First-principles data

GePb2C2 in #160 was studied in MS2, where its density of states N(E) averaged over approximately E_F ± 0.2 eV equals 0.193 states/eV per atom.

B2 AlRu in Pm-3m was studied in PBE, where its density of states N(E) averaged over approximately E_F ± 0.2 eV equals 0.814 states/eV per atom and its Fermi-surface average of v_F equals 5.436 10⁵ m/s.

Within rev-vdW-DF2, GaB3N2Sb2 in Pmm2 is found to have a density of states N(E) averaged over approximately E_F ± 0.2 eV of 0.184 states/eV per atom.

Within PBEsol, a sheet of ordered NbS1.5Se0.5 is found to have a density of states N(E) averaged over approximately E_F ± 0.2 eV of 0.828 states/eV per atom.

Nb2TaCN2 in P3m1 was studied in PBEsol, where its density of states N(E) averaged over approximately E_F ± 0.2 eV equals 0.398 states/eV per atom, its direction-averaged Drude plasma frequency equals 3.867 eV, its intraband plasma frequency ω_p (E ∥ ab) equals 4.488 eV, its intraband plasma energy for polarisation parallel to the c axis equals 2.140 eV, its direction-averaged resistivity scaling figure of merit (ρ_0λ) equals 14.10 10⁻¹⁶ Ω m² and its in-plane ρλ product equals 10.89 10⁻¹⁶ Ω m².

FeMnCuNi in #47 was studied in PBE (remark: not the ground state), where its density of states N(E) averaged over approximately E_F ± 0.2 eV equals 0.926 states/eV per atom, its Fermi-surface average of v_F equals 3.179 10⁵ m/s, its spin polarization ratio near the Fermi energy equals -19.38 % and its largest local magnetic moment (spin contribution) equals 3.101 μB.

Within PBEsol, MgHgZnSe3 in P3m1 (remark: doubtful) is found to have a density of states N(E) averaged over approximately E_F ± 0.2 eV of 0.253 states/eV per atom.

Within LDA, VMoC2 in P4/mmm is found to have a density of states N(E) averaged over approximately E_F ± 0.2 eV of 0.531 states/eV per atom and a Fermi-surface average of v_F of 5.692 10⁵ m/s.

Within PBEsol, Ti2CN in #164 is found to have a density of states N(E) averaged over approximately E_F ± 0.2 eV of 0.437 states/eV per atom and a Fermi-surface average of v_F of 3.670 10⁵ m/s.

Within PBEsol+SOC, CsCl-type ThBi is found to have a density of states N(E) averaged over approximately E_F ± 0.2 eV of 1.136 states/eV per atom and a Fermi-surface average of v_F of 3.369 10⁵ m/s.

TaRhCo2 in #123 was studied in PBE, where its density of states N(E) averaged over approximately E_F ± 0.2 eV equals 0.806 states/eV per atom, its Fermi-surface average of v_F equals 3.132 10⁵ m/s, its Voigt–Reuss–Hill shear modulus equals 137.5 GPa, its aggregate Young's modulus Y (VRH) equals 349.2 GPa, its elastic tensor component C11 equals 385.8 GPa and its elastic tensor component C12 equals 202.3 GPa.

Within r²SCAN, TaMoC2 in #123 is found to have a density of states N(E) averaged over approximately E_F ± 0.2 eV of 0.437 states/eV per atom and a Fermi-surface average of v_F of 7.251 10⁵ m/s.

Ba2LaRuSe6 in #148 (at 1.5 GPa) was studied in PBEsol, where its density of states N(E) averaged over approximately E_F ± 0.2 eV equals 0.785 states/eV per atom and its spin polarization ratio near the Fermi energy equals -32.35 %.

Within LDA, rock-salt TaC is found to have a density of states N(E) averaged over approximately E_F ± 0.2 eV of 0.308 states/eV per atom, a Fermi-surface average of v_F of 9.666 10⁵ m/s, a Voigt–Reuss–Hill shear modulus of 238.6 GPa, an aggregate Young's modulus Y (VRH) of 586.3 GPa and an energy relative to the P-62m phase of -541.0 meV atom⁻¹. Experimentally, it has a shear modulus of 220 GPa (B1, 300 K) and a Young's modulus of 560 GPa.

TaVSe5 in I4mm (at 1 GPa) was studied in PBEsol, where its density of states N(E) averaged over approximately E_F ± 0.2 eV equals 0.649 states/eV per atom.

Ni3Au in Imm2 (+1.5% biaxial strain in the (010) plane, other dimensions held) was studied in LDA, where its density of states N(E) averaged over approximately E_F ± 0.2 eV equals 1.804 states/eV per atom, its Fermi-surface average of v_F equals 1.642 10⁵ m/s, its spin polarization ratio near the Fermi energy equals -76.47 % and its largest local magnetic moment (spin contribution) equals 0.544 μB.

MnAs2FeO6 in #146 (on the lattice of MnSb2FeO6) was studied in PW91, where its density of states N(E) averaged over approximately E_F ± 0.2 eV equals 0.219 states/eV per atom, its spin polarization ratio near the Fermi energy equals -100 % and its largest local magnetic moment (spin contribution) equals 3.855 μB.

HfGe2 in #63 (+0.5% biaxial strain in the (001) plane) was studied in LAK, where its density of states N(E) averaged over approximately E_F ± 0.2 eV equals 0.271 states/eV per atom.

Within r²SCAN, Ti2NbTa2C5 in #160 (-2.25% uniaxial strain along [0001]) is found to have a density of states N(E) averaged over approximately E_F ± 0.2 eV of 0.308 states/eV per atom, an elastic strain energy of 8.548 meV atom⁻¹ and an axial stress under uniaxial loading (tensile positive) of -11.04 GPa.

Within PBE, LiZr2S4 in #12 (-2.4% biaxial strain in the (100) plane) is found to have a density of states N(E) averaged over approximately E_F ± 0.2 eV of 0.297 states/eV per atom, an elastic strain energy of 12.07 meV atom⁻¹ and a ⟨σ_∥⟩ (tension positive) of -4.078 GPa.

ThGeSe in I4/mmm (-2.4% uniaxial strain along [100]) was studied in r²SCAN, where its density of states N(E) averaged over approximately E_F ± 0.2 eV equals 0.150 states/eV per atom, its elastic strain energy equals 6.125 meV atom⁻¹ and its axial stress under uniaxial loading (tensile positive) equals -3.354 GPa.

InVTe4 in #187 was studied in r2SCAN+rVV10 (remark: doubtful), where its density of states N(E) averaged over approximately E_F ± 0.2 eV equals 0.836 states/eV per atom.

Within WC, PdNiSi4 in R-3m is found to have a density of states N(E) averaged over approximately E_F ± 0.2 eV of 0.337 states/eV per atom.

ordered PtNiGe0.5Si1.5 in #6 (+1.6% biaxial strain in the (001) plane, other dimensions held) was studied in PBEsol, where its density of states N(E) averaged over approximately E_F ± 0.2 eV equals 0.314 states/eV per atom, its elastic strain energy equals 8.675 meV atom⁻¹ and its ⟨σ_∥⟩ (tension positive) equals 6.221 GPa.